{"compound": "MnS", "space_group": "P63mc", "system": "at 2 GPa", "method": "r2SCAN meta-GGA", "remark": "doubtful: it includes the strain energy of another functional's geometry", "relative enthalpy ΔH (vs. NiAs-type) [meV/atom]": 429.2}